Simulation summary

Ni2Sc2Si in Immm, No. 71 by r²SCAN -> unscreened Drude plasma frequency ħω_p 4.35 eV, lowest principal unscreened plasma frequency 2.63 eV, lowest plasmon frequency 15.32 eV, −ε1/ε2 at 633 nm 0.05, total solar absorptance of an opaque surface 43 %, daylight transmittance of a 10 nm film 30 %
YPd5Si in P4/mmm by r²SCAN -> unscreened Drude plasma frequency ħω_p 3.88 eV, lowest principal unscreened plasma frequency 3.45 eV, interband threshold energy Eib 0.45 eV, total solar absorptance of an opaque surface 47 %, daylight transmittance of a 10 nm film 17 %, hyperbolic bandwidth 0.00 eV
NiLa2Ba in R3m, No. 160 by r²SCAN -> unscreened Drude plasma frequency ħω_p 1.84 eV, lowest principal unscreened plasma frequency 1.64 eV, lowest plasmon frequency 9.01 eV, −ε1/ε2 at 633 nm 0.34, total solar absorptance of an opaque surface 42 %, daylight transmittance of a 10 nm film 35 %
η-carbide-type Pt2Zr4O by r²SCAN -> unscreened Drude plasma frequency ħω_p 1.49 eV, lowest plasmon frequency 14.22 eV, total solar absorptance of an opaque surface 48 %, daylight transmittance of a 10 nm film 28 %, interband ε2 averaged over 800–2500 nm 33
Zn2Pt2Ba in I4/mmm, No. 139 by r²SCAN -> unscreened Drude plasma frequency ħω_p 4.36 eV, lowest principal unscreened plasma frequency 4.12 eV, lowest plasmon frequency 10.90 eV, −ε1/ε2 at 633 nm 0.04, total solar absorptance of an opaque surface 45 %, daylight transmittance of a 10 nm film 32 %
Ga2Hf5Sb in I4/mcm, No. 140 by r²SCAN -> unscreened Drude plasma frequency ħω_p 2.93 eV, lowest principal unscreened plasma frequency 2.33 eV, lowest plasmon frequency 17.28 eV, total solar absorptance of an opaque surface 48 %, daylight transmittance of a 10 nm film 31 %, hyperbolic bandwidth 0.00 eV
HfZrZn3 in Cmcm by r²SCAN -> unscreened Drude plasma frequency ħω_p 3.69 eV, lowest principal unscreened plasma frequency 2.37 eV, lowest plasmon frequency 15.70 eV, total solar absorptance of an opaque surface 47 %, daylight transmittance of a 10 nm film 35 %, hyperbolic bandwidth 0.00 eV
Ti2Ga2Al in Cmc21 by r²SCAN -> unscreened Drude plasma frequency ħω_p 2.72 eV, lowest principal unscreened plasma frequency 2.32 eV, lowest plasmon frequency 16.40 eV, total solar absorptance of an opaque surface 44 %, daylight transmittance of a 10 nm film 25 %, hyperbolic bandwidth 0.00 eV
Al2Au3Pd2 in C2/m, No. 12 by r²SCAN -> unscreened Drude plasma frequency ħω_p 6.94 eV, lowest principal unscreened plasma frequency 6.29 eV, −ε1/ε2 at 633 nm 1.1, total solar absorptance of an opaque surface 30 %, daylight transmittance of a 10 nm film 41 %, hyperbolic bandwidth 0.00 eV
Ag9Zr in C2/m, No. 12 by r²SCAN -> unscreened Drude plasma frequency ħω_p 4.19 eV, lowest principal unscreened plasma frequency 3.68 eV, lowest plasmon frequency 8.64 eV, −ε1/ε2 at 633 nm 0.31, total solar absorptance of an opaque surface 35 %, daylight transmittance of a 10 nm film 20 %
RuV3Zr2 in P63/mmc, No. 194 by r²SCAN -> unscreened Drude plasma frequency ħω_p 2.84 eV, lowest principal unscreened plasma frequency 2.74 eV, lowest plasmon frequency 9.81 eV, −ε1/ε2 at 633 nm 0.19, total solar absorptance of an opaque surface 37 %, daylight transmittance of a 10 nm film 17 %
Cr2GeC in R-3m, No. 166 by r²SCAN -> unscreened Drude plasma frequency ħω_p 3.26 eV, lowest principal unscreened plasma frequency 1.14 eV, lowest plasmon frequency 15.42 eV, total solar absorptance of an opaque surface 44 %, daylight transmittance of a 10 nm film 20 %, hyperbolic bandwidth 0.03 eV
NbFeN in P4/nmm, No. 129 by r²SCAN -> unscreened Drude plasma frequency ħω_p 4.79 eV, lowest principal unscreened plasma frequency 2.39 eV, lowest plasmon frequency 16.57 eV, total solar absorptance of an opaque surface 45 %, daylight transmittance of a 10 nm film 25 %, hyperbolic bandwidth 0.24 eV
NiSrSi2 in R-3m, No. 166 by r²SCAN -> unscreened Drude plasma frequency ħω_p 4.49 eV, lowest principal unscreened plasma frequency 3.30 eV, lowest plasmon frequency 14.72 eV, total solar absorptance of an opaque surface 54 %, daylight transmittance of a 10 nm film 44 %, hyperbolic bandwidth 0.00 eV
Zn2YCa in Fm-3m, No. 225 by r²SCAN -> unscreened Drude plasma frequency ħω_p 4.97 eV, lowest plasmon frequency 12.32 eV, total solar absorptance of an opaque surface 41 %, daylight transmittance of a 10 nm film 32 %, interband ε2 averaged over 800–2500 nm 20
Ga2RhSc in Cmcm, No. 63 by r²SCAN -> unscreened Drude plasma frequency ħω_p 4.97 eV, lowest principal unscreened plasma frequency 4.70 eV, lowest plasmon frequency 15.66 eV, −ε1/ε2 at 633 nm 0.26, total solar absorptance of an opaque surface 41 %, daylight transmittance of a 10 nm film 33 %
Sr4IrAu in P4/mmm by r²SCAN -> unscreened Drude plasma frequency ħω_p 1.61 eV, lowest principal unscreened plasma frequency 1.53 eV, lowest plasmon frequency 9.67 eV, −ε1/ε2 at 633 nm 0.63, total solar absorptance of an opaque surface 44 %, daylight transmittance of a 10 nm film 41 %
Pd2Y2Ge in C2/c, No. 15 by r²SCAN -> unscreened Drude plasma frequency ħω_p 1.90 eV, lowest principal unscreened plasma frequency 1.67 eV, lowest plasmon frequency 13.43 eV, −ε1/ε2 at 633 nm 0.01, total solar absorptance of an opaque surface 46 %, daylight transmittance of a 10 nm film 28 %
NiCo3 in Pmm2, No. 25 by r²SCAN -> unscreened Drude plasma frequency ħω_p 6.77 eV, lowest principal unscreened plasma frequency 6.52 eV, −ε1/ε2 at 633 nm 0.27, total solar absorptance of an opaque surface 30 %, daylight transmittance of a 10 nm film 12 %, hyperbolic bandwidth 0.00 eV
Ru5Ta2P in Pbam, No. 55 by r²SCAN -> unscreened Drude plasma frequency ħω_p 2.78 eV, lowest principal unscreened plasma frequency 2.39 eV, lowest plasmon frequency 17.50 eV, total solar absorptance of an opaque surface 44 %, daylight transmittance of a 10 nm film 15 %, hyperbolic bandwidth 0.00 eV
ZnRu4Sc5 in P4/mmm, No. 123 by r²SCAN -> unscreened Drude plasma frequency ħω_p 5.77 eV, lowest principal unscreened plasma frequency 5.39 eV, lowest plasmon frequency 11.65 eV, total solar absorptance of an opaque surface 42 %, daylight transmittance of a 10 nm film 32 %, hyperbolic bandwidth 0.00 eV
Pd7Sr3Sb2 in P2/m, No. 10 by r²SCAN -> unscreened Drude plasma frequency ħω_p 3.23 eV, lowest principal unscreened plasma frequency 2.54 eV, lowest plasmon frequency 10.10 eV, total solar absorptance of an opaque surface 46 %, daylight transmittance of a 10 nm film 33 %, hyperbolic bandwidth 0.00 eV
La3YAl8 in P3m1 by r²SCAN -> unscreened Drude plasma frequency ħω_p 3.34 eV, lowest principal unscreened plasma frequency 3.23 eV, lowest plasmon frequency 13.34 eV, −ε1/ε2 at 633 nm 0.07, total solar absorptance of an opaque surface 37 %, daylight transmittance of a 10 nm film 15 %
WV2Si2 in P4/mbm, No. 127 by r²SCAN -> unscreened Drude plasma frequency ħω_p 3.77 eV, lowest principal unscreened plasma frequency 3.18 eV, lowest plasmon frequency 21.73 eV, total solar absorptance of an opaque surface 43 %, daylight transmittance of a 10 nm film 26 %, hyperbolic bandwidth 0.00 eV